Computed values

At the r2SCAN+rVV10//rev-vdW-DF2 level, Mo(C2H5) adsorbed on Mo(110) (remark: the same calculation in rev-vdW-DF2 missed its lab check) shows a formation energy relative to Mo(s), CH4(g) and H2(g) of 1.96 eV. At the DFT-HSE06 level, interstitial Cl in amorphous In-Ga oxide (In:Ga = 1:1) (at a site where it rests at charge -1 as a chloride ion, with Cl bonded to Ga at 2.40 Å, Ga at 2.57 Å, In at 2.60 Å, Fermi level at the conduction band minimum, against ½Cl2) (remark: a learned potential made the glass; not checked against measurements; one site in one model) shows an E_form, charge state -1 of -0.53 eV. At the DFT-HSE06 level, nitrogen incorporated in place of oxygen in an amorphous Ga-Zn-O network (Ga-to-Zn ratio of 2 to 1) (at an O site originally bonded to Ga at 1.86 Å, Ga at 1.92 Å, Ga at 2.02 Å, Fermi level at the conduction band minimum, against ½N2 and ½O2) (remark: a learned potential made the glass; not checked against measurements, and a related check on crystals missed; one site in one model) shows an E_form, charge state -1 of 3.17 eV. According to HISS, interstitial oxygen near the interface between amorphous HfO2 and the underlying amorphous InGaZnO4 (3.9 Å into the amorphous HfO2 from interface 1, bonded to 3 Hf + 1 O at charge +2, bonded to 3 Hf at charge -2, Fermi level at the VBM of amorphous InGaZnO4, against O2 molecules) (remark: one site in one model; not checked against measurements) has an E_form(q = +1) of -2.11 eV. At the HISS level, self-trapped holes (a peroxide at charge +2) in amorphous Ga-Zn oxide (Ga:Zn = 5:1) (on atoms within a few Å of an O site at the top of the valence band, originally bonded to Ga at 1.90 Å, Ga at 1.90 Å, Zn at 2.07 Å, Ga at 2.29 Å, Fermi level at the conduction band minimum, against the perfect film) (remark: a learned potential made the glass; not checked against measurements, and a related check on crystals missed; one site in one model) shows an E_form, charge state +2 of 5.68 eV. According to optB88-vdW//rev-vdW-DF2, Ru(C2H5)Cl3 on Al-terminated RuAl(100) (remark: the same calculation in rev-vdW-DF2 missed its lab check) has an E_form using solid Ru and CH4, HCl and H2 gases as references of -3.18 eV. According to DD-PBE0, interstitial fluorine in amorphous indium gallium zinc oxide (In:Ga:Zn = 5:1:3) (at a site where it rests at charge -1 as a fluoride ion, with F bonded to Zn at 2.00 Å, In at 2.24 Å, In at 2.57 Å, Fermi level at the conduction band minimum, against ½F2) (remark: a learned potential made the glass; not checked against measurements; one site in one model) has an E_form, charge state -1 of -2.78 eV. According to HISS, O_i in low-density a-InGaZnO4 (ρ = 4.75 g/cm³) (at a site where it rests at charge 0 as a peroxide ion, with O bonded to Zn at 1.92 Å, In at 2.20 Å, and O bonded to In at 2.14 Å, In at 2.31 Å, Fermi level at the conduction band minimum, against ½O2) (remark: a learned potential made the glass; not checked against measurements, and a related check on crystals missed; one site in one model) has an E_form, charge state -2 of -1.42 eV. According to optB88-vdW//rev-vdW-DF2, Mo(HI)(NH)I3* on the Mo/N-terminated β-Mo2N(001) surface (remark: the same calculation in rev-vdW-DF2 missed its lab check; the program warned about an electronic state; some starts fell apart, so it may be short-lived) has an E_form using solid Mo and HI, NH3 and H2 gases as references of -6.76 eV. According to DFT-HSE06, O interstitial in amorphous In-Zn-O (In:Zn = 1:1) (at a site where it rests at charge 0 as a peroxide ion, with O bonded to In at 2.16 Å, In at 2.16 Å, and O bonded to Zn at 2.01 Å, In at 2.23 Å, Fermi level at the conduction band minimum, against ½O2) (remark: a learned potential made the glass; not checked against measurements, and a related check on crystals missed; a single hole may be bound too weakly; one site in one model) has an E_form, charge state -1 of 0.81 eV. At the r2SCAN+rVV10//rev-vdW-DF2 level, the cyclo-CCCHCHCCCHCH adsorption structure on IrAl(110) with Al/Ir surface termination (remark: the same calculation in rev-vdW-DF2 missed its lab check) shows a ΔE_form (ref. CH4(g) and H2(g)) of 10.98 eV. According to optB88-vdW//rev-vdW-DF2, SiClN(CH3)2 adsorbed on Si/Ti-terminated Ti5Si3(0001) (remark: the same calculation in rev-vdW-DF2 missed its lab check; the program warned about an electronic state; some starts fell apart, so it may be short-lived) has an E_f vs. CH4(g), NH3(g), SiH4(g), HCl(g) and H2(g) of -1.89 eV. At the r2SCAN+rVV10//rev-vdW-DF2 level, chain-C6 adsorbed on Al-terminated Al3Ti(110) (chain-C6: a chain of bare carbon atoms) (remark: the same calculation in rev-vdW-DF2 missed its lab check) shows a ΔE_form (ref. CH4(g) and H2(g)) of 11.27 eV. According to DFT-HSE06, the N2 interstitial in amorphous Ga-Zn oxide with a cation ratio of Ga:Zn = 1:5 (at a site beside a void where it rests at charge 0 as an N2 molecule, with N bonded to no metal, and N bonded to no metal, Fermi level at the conduction band minimum, against N2 gas) (remark: a learned potential made the glass; not checked against measurements; without dispersion; one site in one model) has an E_form, charge state 0 of 0.85 eV. At the DD-PBE0 level, N on O's site in amorphous In-Ga-Zn oxide (In:Ga:Zn = 1:4:1) (at an O site originally bonded to Ga at 1.85 Å, Ga at 1.91 Å, Ga at 2.01 Å, Fermi level at the conduction band minimum, against ½N2 and ½O2) (remark: a learned potential made the glass; not checked against measurements, and a related check on crystals missed; a single hole may be bound too weakly; one site in one model) shows an E_form, charge state 0 of 4.41 eV. According to RPBE//rev-vdW-DF2, C2 adsorbed on Si-terminated IrSi(011) (axes b < a < c) (remark: the same calculation in rev-vdW-DF2 missed its lab check) has a ΔE_form (ref. CH4(g) and H2(g)) of 4.87 eV. At the r2SCAN+rVV10//rev-vdW-DF2 level, the CHCHC adsorbate on the Al/Sc-terminated Al3Sc(111) facet (remark: the same calculation in rev-vdW-DF2 missed its lab check) shows a ΔE_form (ref. CH4(g) and H2(g)) of 4.05 eV. At the HISS level, the O2 interstitial in amorphous In-Zn oxide with a cation ratio of In:Zn = 1:5 (at a site beside a void where it rests at charge 0 as a triplet O2 molecule, with O bonded to no metal, and O bonded to Zn at 2.27 Å, Fermi level at the conduction band minimum, against O2 gas) (remark: a learned potential made the glass; not checked against measurements, and a related check on crystals missed; without dispersion; one site in one model) shows an E_form, charge state 0 of 1.70 eV, an E_form, charge state -1 of 0.25 eV and an E_form, charge state -2 of -1.23 eV. According to DFT-HSE06, an interstitial N2 molecule in amorphous In-Ga-Zn oxide (In:Ga:Zn = 2:2:1) (at a site beside a void where it rests at charge 0 as an N2 molecule, with N bonded to no metal, and N bonded to no metal, Fermi level at the conduction band minimum, against N2 gas) (remark: a learned potential made the glass; not checked against measurements; without dispersion; one site in one model) has an E_form, charge state 0 of 0.44 eV. According to rev-vdW-DF2, MoHCp2 adsorbed on Mo/Si-terminated tetragonal MoSi2(110) (remark: this method missed its lab check) has a formation energy relative to Mo(s), CH4(g) and H2(g) of 9.53 eV. According to DFT-r2SCAN, interstitial fluorine in amorphous indium gallium zinc oxide (In:Ga:Zn = 4:2:3) (at a site where it rests at charge -1 as a fluoride ion, with F bonded to In at 2.25 Å, In at 2.28 Å, Zn at 2.29 Å, Fermi level at the conduction band minimum, against ½F2) (remark: a learned potential made the glass; not checked against measurements; one site in one model) has an E_form, charge state -1 of -3.15 eV. According to DFT-HSE06, interstitial O near the a-SiO2/a-InGaZnO4 interface in structure model 2 (1.1 Å into the amorphous InGaZnO4 from interface 2, bonded to 2 In + 1 Zn at charge +2, bonded to 2 In + 1 Zn at charge -2, Fermi level at the VBM of amorphous InGaZnO4, against O2 molecules) (remark: one site in one model; the defect moves or rebonds away from this site; not checked against measurements) has an E_form(q = +2) of -1.11 eV, an E_form(q = +1) of -0.68 eV and an E_form(q = 0) of 0.51 eV. At the RPBE//rev-vdW-DF2 level, CH3C(CH3)NCH adsorbed on Si-terminated CoSi2(111) (remark: the same calculation in rev-vdW-DF2 missed its lab check) shows a reaction energy to form it from the gases CH4, NH3 and H2 of 4.98 eV. At the RPBE//rev-vdW-DF2 level, adsorbed H atom on CH3-precovered Ru(0001), CH3 precoverage 5.9 × 10¹⁴ cm⁻² (1.02 nm² cell) (remark: the same calculation in rev-vdW-DF2 missed its lab check on clean surfaces) shows a formation energy with H2(g) as the reference state of -0.46 eV and a ΔΔE_ads vs. clean surface (positive = weaker binding) of 0.01 eV. According to RPBE//rev-vdW-DF2, cyclo[CCHCHCHCHCH]* on Co(0001) (remark: the same calculation in rev-vdW-DF2 missed its lab check) has a ΔE_form (ref. CH4(g) and H2(g)) of 8.26 eV. According to optB88-vdW//rev-vdW-DF2, CH2C on Al-terminated Al3Ta(110) (remark: the same calculation in rev-vdW-DF2 missed its lab check) has a ΔE_form (ref. CH4(g) and H2(g)) of 2.46 eV. According to DFT-r2SCAN, an N vacancy near the Si3N4/polar-GaN interfaces (3.7 Å into the amorphous Si3N4 from interface 1, the Ga face, (0001), of GaN against Si3N4, at a site bonded to 3 Si, Fermi level at the VBM of GaN, against N2 molecules) (remark: one site in one model; the defect moves or rebonds away from this site; includes a wider rearrangement of the stack; not checked against measurements) has an E_form(q = -1) of 2.75 eV. At the RPBE//rev-vdW-DF2 level, the Ti(CH3)(NH)Cl3 adsorbate on the N/Ti-terminated TiN(100) facet (remark: the same calculation in rev-vdW-DF2 missed its lab check) shows an energy of formation from Ti(s), CH4(g), HCl(g), NH3(g) and H2(g) of -4.19 eV. At the rev-vdW-DF2 level, SiBrN(CH3)2 on Si-terminated Mo3Si(110) (remark: this method missed its lab check) shows an E_f vs. CH4(g), NH3(g), SiH4(g), HBr(g) and H2(g) of -0.90 eV. At the HSE06 (relaxed in HSE06) level, F_O in amorphous In-Ga-Zn-O (In:Ga:Zn = 2:1:3) (at an O site originally bonded to In at 2.15 Å, In at 2.18 Å, In at 2.22 Å, In at 2.28 Å, Fermi level at the conduction band minimum, against ½F2 and ½O2) (remark: a learned potential made the glass; not checked against measurements; one site in one model) shows an E_form, charge state +1 of -1.38 eV. According to RPBE//rev-vdW-DF2, Al(CH3)/Rh(111) (remark: the same calculation in rev-vdW-DF2 missed its lab check) has a formation energy relative to Al(s), CH4(g) and H2(g) of -0.91 eV. At the DFT-HSE06 level, interstitial fluorine in amorphous indium gallium zinc oxide (In:Ga:Zn = 1:2:1) (at a site where it rests at charge -1 as a fluoride ion, with F bonded to Ga at 2.18 Å, In at 2.19 Å, Zn at 2.49 Å, Fermi level at the conduction band minimum, against ½F2) (remark: a learned potential made the glass; not checked against measurements; one site in one model) shows an E_form, charge state -1 of -3.03 eV.